When one Cu adatom on strained Au(111) (εxx = εyy = +3%) is calculated with transition-state theory on PBEsol with r2SCAN+rVV10's prefactor (remark: not checked against measurements; only a scale, as the barrier is under 3 kT), the rate per path of hopping in the easiest direction (250 °C) is 2.1e+11 s⁻¹ and the rate per path of hopping in the easiest direction (400 °C) is 3.7e+11 s⁻¹.

We ran transition-state theory on PBEsol on a single Y adatom on diamond(111), with one H on each top C atom (remark: the same calculation in r2SCAN+rVV10 missed its lab check on barriers; the prefactor is assumed, and may be tenfold off; only a scale, as the barrier is under 3 kT) and found that its rate per path of hopping in the easiest direction (25 °C) is 5.7e+12 s⁻¹, its rate per path of hopping in the easiest direction (100 °C) is 7.3e+12 s⁻¹, its rate per path of hopping in the easiest direction (250 °C) is 1e+13 s⁻¹ and its rate per path of hopping in the easiest direction (400 °C) is 1.4e+13 s⁻¹.

We ran transition-state theory on PBEsol with r2SCAN+rVV10's prefactor on a single Ti adatom on Mo(110) under 1.5% of biaxial tension (remark: not checked against measurements) and found that its rate per path of hopping in the easiest direction (25 °C) is 1.5e+07 s⁻¹, its rate per path of hopping in the easiest direction (100 °C) is 1.8e+08 s⁻¹, its rate per path of hopping in the easiest direction (250 °C) is 2.9e+09 s⁻¹ and its rate per path of hopping in the easiest direction (400 °C) is 1.3e+10 s⁻¹.

When a single Pt adatom on one layer of pseudomorphic Ru on Pt(111) is calculated with transition-state theory on RPBE with PBEsol's prefactor (remark: not checked against measurements; the added element's arrangement is assumed), the rate per path of hopping in the easiest direction (25 °C) is 62000 s⁻¹, the rate per path of hopping in the easiest direction (100 °C) is 2.1e+06 s⁻¹, the rate per path of hopping in the easiest direction (250 °C) is 1.1e+08 s⁻¹ and the rate per path of hopping in the easiest direction (400 °C) is 1e+09 s⁻¹.

We ran transition-state theory on r2SCAN+rVV10 on a Ta adatom on bare TaC(100) (remark: this method missed its lab check on barriers) and found that its rate per path of hopping in the easiest direction (25 °C) is 9.5e+06 s⁻¹, its rate per path of hopping in the easiest direction (100 °C) is 1.3e+08 s⁻¹, its rate per path of hopping in the easiest direction (250 °C) is 2.6e+09 s⁻¹ and its rate per path of hopping in the easiest direction (400 °C) is 1.3e+10 s⁻¹.

We ran transition-state theory on PBEsol with r2SCAN+rVV10's prefactor on a single Al adatom on Cu(110) under 3% of biaxial compression (remark: not checked against measurements; the adatom is metastable, as it's lower once it enters or rearranges the surface; the prefactor is assumed, and may be tenfold off) and found that its rate per path of hopping in the easiest direction (25 °C) is 2.3e+10 s⁻¹, its rate per path of hopping in the easiest direction (100 °C) is 7.3e+10 s⁻¹ and its rate per path of hopping in the easiest direction (250 °C) is 2.7e+11 s⁻¹.

We ran transition-state theory on r2SCAN+rVV10 on a Ge adatom on bare InAs(110) (remark: this method missed its lab check on barriers) and found that its rate per path of hopping in the easiest direction (25 °C) is 53000 s⁻¹, its rate per path of hopping in the easiest direction (100 °C) is 2.2e+06 s⁻¹, its rate per path of hopping in the easiest direction (250 °C) is 1.5e+08 s⁻¹ and its rate per path of hopping in the easiest direction (400 °C) is 1.6e+09 s⁻¹.

When a single Co adatom on Ta(110) with Zn in a quarter of its top layer is calculated with transition-state theory on RPBE with r2SCAN+rVV10's prefactor (remark: not checked against measurements; functionals disagree on its spin; the added element's arrangement is assumed), the rate per path of hopping in the easiest direction (25 °C) is 0.0068 s⁻¹, the rate per path of hopping in the easiest direction (100 °C) is 6.7 s⁻¹, the rate per path of hopping in the easiest direction (250 °C) is 18000 s⁻¹ and the rate per path of hopping in the easiest direction (400 °C) is 1.4e+06 s⁻¹.

When Hf_1 on Pd(111) is calculated with transition-state theory on RPBE with PBEsol's prefactor (remark: the same calculation in r2SCAN+rVV10 missed its lab check on barriers; the slab's magnetism may be an artefact), the rate per path of hopping in the easiest direction (25 °C) is 8e+10 s⁻¹.

When a lone Au adatom on 1.5% biaxially compressed Rh(111) is calculated with transition-state theory on r2SCAN+rVV10 with PBEsol's prefactor (remark: not checked against measurements; the slab's magnetism may be an artefact), the rate per path of hopping in the easiest direction (25 °C) is 8.9e+09 s⁻¹ and the rate per path of hopping in the easiest direction (100 °C) is 2.4e+10 s⁻¹.

When a single Pd adatom on bare α-quartz SiO2(0001), closed by siloxane bridges is calculated with transition-state theory on PBEsol with r2SCAN+rVV10's prefactor (remark: the same calculation in r2SCAN+rVV10 missed its lab check on barriers; only a scale, as the barrier is under 3 kT), the rate per path of hopping in the easiest direction (25 °C) is 9.3e+10 s⁻¹, the rate per path of hopping in the easiest direction (100 °C) is 1.5e+11 s⁻¹, the rate per path of hopping in the easiest direction (250 °C) is 2.7e+11 s⁻¹ and the rate per path of hopping in the easiest direction (400 °C) is 3.7e+11 s⁻¹.

We ran transition-state theory on RPBE with PBEsol's prefactor on a single Zr adatom on Hf(0001) (remark: the same calculation in r2SCAN+rVV10 missed its lab check on barriers; the slab's magnetism may be an artefact; only a scale, as the barrier is under 3 kT) and found that its rate per path of hopping in the easiest direction (25 °C) is 1.4e+11 s⁻¹, its rate per path of hopping in the easiest direction (100 °C) is 2.3e+11 s⁻¹, its rate per path of hopping in the easiest direction (250 °C) is 3.9e+11 s⁻¹ and its rate per path of hopping in the easiest direction (400 °C) is 5.2e+11 s⁻¹.